- H at the Σ11 (332)[1-10] symmetric tilt grain boundary in fcc Cu, interstitial, 0.83 solute atoms per nm²: r²SCAN smallest distance between an hydrogen atom and any copper atom 1.72 Å, net Bader charge of the H solute atom -0.29 e, Δδ_n (normal expansion, relative to clean GB) 0.01 Å